compound  symmetry  method  remark  volume [Å³/atom]
Hf₂SnSiO₈  #44  r2SCAN  -  11.2
Ca₄GeTe₃S₂  #1  PET-OMAD-S (machine-learned potential)  -  27.3
Ru₂Si  #62  PET-OMat-S (machine-learned potential)  -  13.2
Ga₅P₄Sb  #82  PBEsol  -  21.5
Cd2OS  Cm  PBEsol  -  19.8
PtAg  #59  r2SCAN  doubtful  16.2
Sb₂Te₂Se₃  #12  rev-vdW-DF2  doubtful  30.9
Sr₂ZnSeO₆  #225  r2SCAN  -  11.6
Sm2CN2O2  P-3m1  PBEsol  -  14.5
Ti₅N  #15  MACE-MPA-0 (machine-learned potential)  -  15.0
KHBr2  I4/mcm  AM05  -  29.1
Sn₃AsTe₂  #139  MACE-MPA-0 (machine-learned potential)  -  29.8